With r2SCAN, we obtain for InGa4Bi [#216] an ωp of 9.57 eV, a √⟨v_F²⟩ of 13.0 ×10⁵ m/s and a ρλ of 7.18 ×10⁻¹⁶ Ω m².
With r2SCAN, we obtain for Ba3Mg8Ag3 [#71] an ωp of 3.26 eV, a √⟨v_F²⟩ of 4.76 ×10⁵ m/s, a ρλ of 24.3 ×10⁻¹⁶ Ω m², a min. plasma freq. of 2.99 eV, a highest plasma frequency ωp in any direction of 3.40 eV and a product of resistivity and electron mean free path along the most favourable axis of 22.4 ×10⁻¹⁶ Ω m².
With r2SCAN, we obtain for Hf3Ni2Au3 [#189] an ωp of 3.81 eV, a √⟨v_F²⟩ of 3.87 ×10⁵ m/s, a ρλ of 14.5 ×10⁻¹⁶ Ω m², a min. plasma freq. of 2.58 eV, a highest plasma frequency ωp in any direction of 5.50 eV and a product of resistivity and electron mean free path along the most favourable axis of 7.92 ×10⁻¹⁶ Ω m².
Calculations on Y7Zr [#225] with r2SCAN yield an ωp of 2.01 eV, a √⟨v_F²⟩ of 1.92 ×10⁵ m/s and a ρλ of 25.8 ×10⁻¹⁶ Ω m².